reaction cyclo[C(CH3)CH2CH2CHCH]* → MeCpH* + H* on Ru(0001), MeCpH: 1-methylcyclopentadiene | optB88-vdW//rev-vdW-DF2 (remark: not checked against measurements) | reaction energy (each species adsorbed separately) -0.39 eV
elementary step SiH$_{3}$SiH$_{2}$* + * → SiH$_{3}$* + SiH$_{2}$* on Mo(110) | r2SCAN+rVV10//rev-vdW-DF2 (remark: not checked against measurements) | reaction energy (each species adsorbed separately) -1.89 eV
amorphous SiO$_{2}$ with a methylated surface, used as a model of SiOCH, having 2.8 Si-CH$_{3}$ and 1.4 OH per square nanometer, reaction O-[C4H12NSi]* + MoO2Cl2 → O-MoOCl2(O[C4H12NSi])* at a full inhibitor layer of bis(dimethylamino)dimethylsilane (bound by SiMe2(NMe2)2 + H* → SiC4H12N* + C2H7N; 0.7 per nm²), 1.45 nm² cell | r2SCAN+rVV10 (remark: not checked against measurements; one patch of a glass that a learned potential made; the slab may have a lower form) | reaction energy (from the separated reactants to the adsorbed products) -0.37 eV
the reaction Mo(N(CH3)2)2* + H* → Mo(N(CH3)2)* + HN(CH3)2* on Si-terminated hexagonal MoSi2(10-11) | rev-vdW-DF2 (remark: this method puts whole depositions too far uphill) | reaction energy (each species adsorbed separately) 0.02 eV